Calculated properties

When Cs<sub>4</sub>MgCd<sub>5</sub>Te<sub>2</sub>S<sub>6</sub> (space group #4) is calculated with r2SCAN+rVV10, the E<sub>f</sub> is -1.09 eV per atom.
When HfAuAl (space group #216) is calculated with HSE06, the calculated energy gap is 0.94 eV.